{"compound": "Y-Th compound Y3Th", "space_group": "No. 194", "method": "r²SCAN", "formation energy from the elements [eV/atom]": 0.07}
{"compound": "mercury zinc selenide HgZn2Se3", "space_group": "No. 9", "method": "AMSET (r²SCAN's bands fitted to HSE06's, with spin-orbit coupling)", "p-type carrier mobility at 300 K computed with AMSET [cm² V⁻¹ s⁻¹]": 25.8, "maximum p-type power factor at 300 K from AMSET [μW/(cm K²)]": 18.0, "AMSET thermopower at 300 K for 10¹⁹ cm⁻³ hole doping [uV/K]": 303, "peak p-type ZT at 300 K with an assumed lattice thermal conductivity": 0.35, "hole drift mobility along the second-best axis at T = 300 K from AMSET [cm² V⁻¹ s⁻¹]": 23, "hole POP scattering rate at 300 K (undoped crystal) [per ps]": 97.6}
{"compound": "Ga2Se3", "space_group": "I41md", "method": "HISS", "computed HISS band gap [eV]": 3.17, "computed smallest vertical gap relative to the band gap E_g, both from HISS [eV]": 0.00, "experimental value": "Ga2Se3 (β, Cc): band gap 1.98 eV (300 K, indirect, optical absorption)"}
{"compound": "chalcopyrite copper gallium ditelluride", "space_group": "No. 122", "method": "r²SCAN+rVV10", "formation energy from the elements [eV/atom]": -0.32, "experimental value": "formation enthalpy -168.2 kJ/mol"}